DFT results

With r²SCAN+rVV10, we obtain for TaWS4 in Pm a bulk modulus of 59 GPa.